Relaxed structures from a DFT study of the reaction H2(g) + Cl* → H* + HCl(g) (exchange with a surface group; the molecule's H atom bonds to the surface group's Cl atom, and the rest of the molecule stays on the surface) at a surface Al atom on otherwise clean AlN(11-20); a neighbouring N bears H

They can include metastable forms, forms that only their symmetry keeps from distorting, and reference structures, such as a clean host or a free molecule. Many lattices were held, and may come from another functional. Learned potentials proposed many of the starting structures, and made any amorphous part.

A slab (40 Al, 1 Cl, 19 H and 40 N atoms), relaxed in r2SCAN+rVV10 with the first 32 atoms held:
100
Lattice="10.7519 0 0 0 9.9456 0 0 0 27.5" pbc="T T F"
H 3.729 1.994 6
H 9.105 1.994 6
H 1.647 4.48 6
H 7.022 4.48 6
H 3.729 6.966 6
H 9.105 6.966 6
H 1.647 9.453 6
H 7.022 9.453 6
H 1.376 2.213 6.469
H 6.752 2.213 6.469
H 4 4.699 6.469
H 9.376 4.699 6.469
H 1.376 7.186 6.469
H 6.752 7.186 6.469
H 4 9.672 6.469
H 9.376 9.672 6.469
Al 0.896 0 7.3
Al 6.272 0 7.3
N 0.896 1.898 7.3
N 6.272 1.898 7.3
Al 4.48 2.486 7.3
Al 9.856 2.486 7.3
N 4.48 4.385 7.3
N 9.856 4.385 7.3
Al 0.896 4.973 7.3
Al 6.272 4.973 7.3
N 0.896 6.871 7.3
N 6.272 6.871 7.3
Al 4.48 7.459 7.3
Al 9.856 7.459 7.3
N 4.48 9.357 7.3
N 9.856 9.357 7.3
Al 3.559 0.023 8.841
Al 8.934 0.022 8.843
Al 1.815 2.512 8.843
Al 7.193 2.514 8.845
Al 3.565 4.997 8.847
Al 8.929 4.996 8.844
Al 1.814 7.482 8.845
Al 7.19 7.48 8.844
N 3.597 1.913 8.859
N 8.974 1.911 8.861
N 1.782 4.4 8.865
N 7.146 4.401 8.876
N 3.598 6.884 8.866
N 8.973 6.884 8.861
N 1.778 9.371 8.861
N 7.154 9.369 8.858
Al 0.879 0.021 10.388
Al 6.267 0.017 10.391
N 0.909 1.921 10.39
N 6.291 1.918 10.389
Al 4.5 2.499 10.38
Al 9.863 2.503 10.395
N 4.473 4.398 10.41
N 9.835 4.402 10.389
Al 0.876 4.991 10.388
Al 6.271 4.993 10.438
N 0.903 6.889 10.392
N 6.283 6.887 10.382
Al 4.496 7.481 10.395
Al 9.857 7.475 10.397
N 4.467 9.38 10.386
N 9.841 9.374 10.388
N 3.579 1.914 11.942
Al 3.57 5.008 11.946
N 7.173 9.343 11.941
N 1.787 9.369 11.949
Al 3.567 0.011 11.977
N 8.968 1.894 11.96
Al 1.797 2.498 11.988
Al 7.192 2.496 11.994
N 1.804 4.397 11.958
N 7.137 4.388 12.012
Al 8.927 4.967 11.993
N 3.573 6.882 11.959
N 8.956 6.866 11.963
Al 7.16 7.444 11.994
Al 1.795 7.476 11.983
Al 8.944 9.942 11.99
Al 0.736 0.111 13.312
Al 6.121 0.067 13.302
Al 4.657 2.504 13.296
Al 10.01 2.591 13.329
Al 0.72 5.092 13.287
Al 4.616 7.589 13.327
Al 10.004 7.558 13.328
N 6.279 1.831 13.446
N 6.225 6.86 13.449
N 0.903 1.879 13.485
N 4.485 4.336 13.493
N 9.867 4.357 13.453
N 0.907 6.855 13.491
N 9.859 9.329 13.478
N 4.459 9.364 13.471
Al 6.314 5.057 13.605
H 4.039 4.608 14.37
H 3.112 6.951 14.856
H 3.784 6.89 15.213
Cl 6.998 4.438 15.543

A slab (40 Al, 1 Cl, 19 H and 40 N atoms), relaxed in r2SCAN+rVV10 with the first 32 atoms held:
100
Lattice="10.7519 0 0 0 9.9456 0 0 0 27.5" pbc="T T F"
H 3.729 1.994 6
H 9.105 1.994 6
H 1.647 4.48 6
H 7.022 4.48 6
H 3.729 6.966 6
H 9.105 6.966 6
H 1.647 9.453 6
H 7.022 9.453 6
H 1.376 2.213 6.469
H 6.752 2.213 6.469
H 4 4.699 6.469
H 9.376 4.699 6.469
H 1.376 7.186 6.469
H 6.752 7.186 6.469
H 4 9.672 6.469
H 9.376 9.672 6.469
Al 0.896 0 7.3
Al 6.272 0 7.3
N 0.896 1.898 7.3
N 6.272 1.898 7.3
Al 4.48 2.486 7.3
Al 9.856 2.486 7.3
N 4.48 4.385 7.3
N 9.856 4.385 7.3
Al 0.896 4.973 7.3
Al 6.272 4.973 7.3
N 0.896 6.871 7.3
N 6.272 6.871 7.3
Al 4.48 7.459 7.3
Al 9.856 7.459 7.3
N 4.48 9.357 7.3
N 9.856 9.357 7.3
Al 3.559 0.024 8.841
Al 8.934 0.023 8.843
Al 1.814 2.512 8.844
Al 7.193 2.514 8.844
Al 3.564 4.996 8.847
Al 8.93 4.996 8.844
Al 1.813 7.483 8.845
Al 7.192 7.481 8.843
N 3.597 1.914 8.86
N 8.974 1.911 8.862
N 1.781 4.4 8.865
N 7.146 4.401 8.876
N 3.597 6.883 8.864
N 8.973 6.884 8.861
N 1.778 9.372 8.862
N 7.153 9.37 8.858
Al 0.879 0.021 10.39
Al 6.266 0.018 10.392
N 0.909 1.922 10.39
N 6.29 1.918 10.388
Al 4.499 2.5 10.382
Al 9.863 2.504 10.396
N 4.473 4.398 10.411
N 9.836 4.402 10.388
Al 0.877 4.992 10.391
Al 6.271 4.993 10.438
N 0.905 6.89 10.392
N 6.282 6.888 10.38
Al 4.496 7.482 10.387
Al 9.86 7.475 10.397
N 4.466 9.381 10.387
N 9.841 9.374 10.388
N 3.58 1.917 11.946
Al 3.57 5.007 11.948
N 7.171 9.343 11.942
Al 3.564 0.015 11.978
N 8.967 1.894 11.96
Al 1.794 2.498 11.991
Al 7.192 2.497 11.994
N 1.805 4.397 11.96
N 7.138 4.388 12.01
Al 8.929 4.966 11.993
N 3.574 6.881 11.954
N 8.956 6.865 11.959
Al 7.167 7.444 11.988
Al 1.794 7.477 11.989
N 1.787 9.369 11.951
Al 8.944 9.943 11.989
Al 0.735 0.106 13.317
Al 6.125 0.07 13.307
Al 4.655 2.511 13.302
Al 10.009 2.589 13.33
Al 0.722 5.093 13.292
Al 4.641 7.601 13.285
Al 10.001 7.559 13.327
N 6.276 1.834 13.445
N 6.234 6.857 13.447
N 0.902 1.875 13.485
N 4.486 4.343 13.498
N 9.869 4.355 13.45
N 0.898 6.855 13.483
N 9.855 9.329 13.477
N 4.46 9.362 13.473
Al 6.319 5.053 13.607
H 4.042 4.624 14.375
Cl 7.021 4.42 15.529
H 9.283 2.256 20.472
H 8.755 2.662 20.801

A slab (40 Al, 1 Cl, 19 H and 40 N atoms), relaxed in r2SCAN+rVV10 with the first 32 atoms held:
100
Lattice="10.7519 0 0 0 9.9456 0 0 0 27.5" pbc="T T F"
H 3.729 1.994 6
H 9.105 1.994 6
H 1.647 4.48 6
H 7.022 4.48 6
H 3.729 6.966 6
H 9.105 6.966 6
H 1.647 9.453 6
H 7.022 9.453 6
H 1.376 2.213 6.469
H 6.752 2.213 6.469
H 4 4.699 6.469
H 9.376 4.699 6.469
H 1.376 7.186 6.469
H 6.752 7.186 6.469
H 4 9.672 6.469
H 9.376 9.672 6.469
Al 0.896 0 7.3
Al 6.272 0 7.3
N 0.896 1.898 7.3
N 6.272 1.898 7.3
Al 4.48 2.486 7.3
Al 9.856 2.486 7.3
N 4.48 4.385 7.3
N 9.856 4.385 7.3
Al 0.896 4.973 7.3
Al 6.272 4.973 7.3
N 0.896 6.871 7.3
N 6.272 6.871 7.3
Al 4.48 7.459 7.3
Al 9.856 7.459 7.3
N 4.48 9.357 7.3
N 9.856 9.357 7.3
Al 3.558 0.024 8.84
Al 8.934 0.023 8.843
Al 1.814 2.512 8.843
Al 7.193 2.514 8.844
Al 3.564 4.996 8.846
Al 8.93 4.996 8.843
Al 1.813 7.483 8.845
Al 7.192 7.48 8.842
N 3.596 1.913 8.859
N 8.974 1.911 8.861
N 1.781 4.399 8.864
N 7.146 4.401 8.875
N 3.596 6.882 8.863
N 8.973 6.883 8.86
N 1.778 9.371 8.861
N 7.153 9.369 8.858
Al 0.878 0.02 10.389
Al 6.266 0.018 10.391
N 0.909 1.921 10.39
N 6.29 1.918 10.388
Al 4.499 2.499 10.382
Al 9.863 2.503 10.396
N 4.473 4.397 10.41
N 9.835 4.401 10.388
Al 0.877 4.992 10.39
Al 6.271 4.992 10.437
N 0.905 6.89 10.391
N 6.282 6.886 10.379
Al 4.496 7.481 10.386
Al 9.859 7.474 10.396
N 4.465 9.38 10.387
N 9.841 9.374 10.388
N 3.579 1.916 11.945
Al 3.569 5.006 11.947
N 7.17 9.342 11.941
Al 3.563 0.014 11.978
N 8.967 1.893 11.959
Al 1.794 2.497 11.99
Al 7.192 2.496 11.994
N 1.805 4.395 11.958
N 7.137 4.388 12.01
Al 8.929 4.965 11.992
N 3.573 6.88 11.953
N 8.955 6.864 11.959
Al 7.166 7.443 11.987
Al 1.793 7.476 11.988
N 1.786 9.368 11.95
Al 8.943 9.942 11.99
Al 0.734 0.105 13.317
Al 6.124 0.069 13.307
Al 4.654 2.51 13.301
Al 10.009 2.589 13.33
Al 0.722 5.093 13.291
Al 4.64 7.599 13.284
Al 9.999 7.557 13.328
N 6.276 1.832 13.445
N 6.233 6.856 13.446
N 0.902 1.875 13.485
N 4.485 4.342 13.498
N 9.869 4.354 13.45
N 0.898 6.855 13.483
N 9.854 9.327 13.477
N 4.458 9.361 13.474
Al 6.318 5.053 13.607
H 4.042 4.623 14.375
Cl 7.014 4.42 15.532
H 6.096 4.558 19.821
H 6.476 4.567 20.46

A slab (40 Al, 1 Cl, 19 H and 40 N atoms), relaxed in r2SCAN+rVV10 with the first 32 atoms held:
100
Lattice="10.7519 0 0 0 9.9456 0 0 0 27.5" pbc="T T F"
H 3.729 1.994 6
H 9.105 1.994 6
H 1.647 4.48 6
H 7.022 4.48 6
H 3.729 6.966 6
H 9.105 6.966 6
H 1.647 9.453 6
H 7.022 9.453 6
H 1.376 2.213 6.469
H 6.752 2.213 6.469
H 4 4.699 6.469
H 9.376 4.699 6.469
H 1.376 7.186 6.469
H 6.752 7.186 6.469
H 4 9.672 6.469
H 9.376 9.672 6.469
Al 0.896 0 7.3
Al 6.272 0 7.3
N 0.896 1.898 7.3
N 6.272 1.898 7.3
Al 4.48 2.486 7.3
Al 9.856 2.486 7.3
N 4.48 4.385 7.3
N 9.856 4.385 7.3
Al 0.896 4.973 7.3
Al 6.272 4.973 7.3
N 0.896 6.871 7.3
N 6.272 6.871 7.3
Al 4.48 7.459 7.3
Al 9.856 7.459 7.3
N 4.48 9.357 7.3
N 9.856 9.357 7.3
Al 3.558 0.024 8.84
Al 8.935 0.022 8.845
Al 1.814 2.511 8.843
Al 7.194 2.514 8.844
Al 3.564 4.996 8.846
Al 8.931 4.998 8.845
Al 1.812 7.483 8.846
Al 7.193 7.48 8.843
N 3.596 1.913 8.86
N 8.974 1.911 8.861
N 1.781 4.399 8.864
N 7.147 4.401 8.875
N 3.596 6.883 8.863
N 8.975 6.885 8.863
N 1.778 9.372 8.861
N 7.154 9.369 8.858
Al 0.878 0.019 10.389
Al 6.267 0.018 10.391
N 0.908 1.92 10.389
N 6.29 1.918 10.389
Al 4.499 2.499 10.38
Al 9.863 2.501 10.396
N 4.473 4.398 10.41
N 9.836 4.4 10.39
Al 0.876 4.993 10.388
Al 6.271 4.993 10.435
N 0.905 6.889 10.391
N 6.282 6.887 10.381
Al 4.495 7.482 10.386
Al 9.859 7.475 10.407
N 4.466 9.381 10.387
N 9.841 9.375 10.39
N 3.579 1.915 11.943
Al 3.566 5.008 11.944
N 7.171 9.344 11.943
Al 3.562 0.013 11.977
N 8.968 1.895 11.962
Al 1.794 2.495 11.988
Al 7.193 2.496 11.993
N 1.804 4.393 11.955
N 7.138 4.388 12.009
Al 8.93 4.971 11.99
N 3.572 6.882 11.952
N 8.958 6.868 11.966
Al 7.169 7.444 11.987
Al 1.788 7.478 11.992
N 1.786 9.371 11.95
Al 8.948 9.939 11.996
Al 0.728 0.104 13.314
Al 6.123 0.074 13.303
Al 4.651 2.51 13.297
Al 10.01 2.594 13.33
Al 0.727 5.097 13.285
Al 4.64 7.602 13.281
N 6.275 1.838 13.447
N 6.234 6.858 13.45
Al 9.978 7.54 13.381
N 0.901 1.876 13.484
N 4.482 4.343 13.497
N 9.867 4.363 13.46
N 0.897 6.856 13.481
N 9.853 9.326 13.484
N 4.461 9.363 13.473
Al 6.309 5.052 13.596
H 4.033 4.626 14.37
H 9.104 6.39 14.888
H 8.934 7.116 15.068
Cl 7.024 4.429 15.526

A slab (40 Al, 18 H and 40 N atoms), relaxed in r2SCAN+rVV10 with the first 32 atoms held:
98
Lattice="10.7519 0 0 0 9.9456 0 0 0 27.5" pbc="T T F"
H 3.729 1.994 6
H 9.105 1.994 6
H 1.647 4.48 6
H 7.022 4.48 6
H 3.729 6.966 6
H 9.105 6.966 6
H 1.647 9.453 6
H 7.022 9.453 6
H 1.376 2.213 6.469
H 6.752 2.213 6.469
H 4 4.699 6.469
H 9.376 4.699 6.469
H 1.376 7.186 6.469
H 6.752 7.186 6.469
H 4 9.672 6.469
H 9.376 9.672 6.469
Al 0.896 0 7.3
Al 6.272 0 7.3
N 0.896 1.898 7.3
N 6.272 1.898 7.3
Al 4.48 2.486 7.3
Al 9.856 2.486 7.3
N 4.48 4.385 7.3
N 9.856 4.385 7.3
Al 0.896 4.973 7.3
Al 6.272 4.973 7.3
N 0.896 6.871 7.3
N 6.272 6.871 7.3
Al 4.48 7.459 7.3
Al 9.856 7.459 7.3
N 4.48 9.357 7.3
N 9.856 9.357 7.3
Al 3.559 0.019 8.845
Al 8.936 0.022 8.843
Al 1.816 2.509 8.844
Al 7.193 2.508 8.842
Al 3.56 5.003 8.846
Al 8.934 4.999 8.841
Al 1.819 7.481 8.849
Al 7.187 7.485 8.845
N 3.597 1.912 8.86
N 8.974 1.912 8.86
N 1.779 4.398 8.869
N 7.151 4.396 8.862
N 3.603 6.886 8.873
N 8.97 6.884 8.859
N 1.778 9.371 8.861
N 7.154 9.372 8.859
Al 0.887 0.014 10.395
Al 6.257 0.014 10.389
N 0.911 1.918 10.392
N 6.284 1.915 10.388
Al 4.491 2.492 10.386
Al 9.868 2.504 10.388
N 4.466 4.395 10.414
N 9.836 4.404 10.392
Al 0.878 4.996 10.396
Al 6.259 5.001 10.384
N 0.905 6.889 10.393
N 6.279 6.89 10.384
Al 4.485 7.482 10.435
Al 9.861 7.476 10.393
N 4.464 9.38 10.388
N 9.844 9.376 10.387
N 3.581 1.9 11.949
N 8.966 1.901 11.947
Al 3.54 5.026 11.94
N 8.933 6.876 11.946
N 7.172 9.37 11.941
Al 8.947 0.006 11.981
Al 1.799 2.484 11.992
Al 7.188 2.475 11.982
N 1.787 4.385 11.979
N 7.143 4.371 11.952
Al 8.931 4.982 11.985
N 3.587 6.885 11.983
Al 1.807 7.463 12.005
Al 7.144 7.481 11.992
N 1.788 9.363 11.96
Al 3.582 9.919 12.002
Al 0.738 0.1 13.322
Al 6.122 0.075 13.313
Al 4.64 2.466 13.319
Al 10.01 2.584 13.314
Al 0.696 5.094 13.311
Al 6.181 5.132 13.306
Al 9.979 7.578 13.305
N 0.899 1.874 13.488
N 6.3 1.862 13.484
N 4.499 4.313 13.508
N 9.826 4.35 13.476
N 0.85 6.852 13.462
N 6.246 6.879 13.469
N 9.844 9.348 13.479
N 4.482 9.364 13.49
Al 4.495 7.522 13.626
H 4.049 4.757 14.316
H 3.753 6.791 14.866
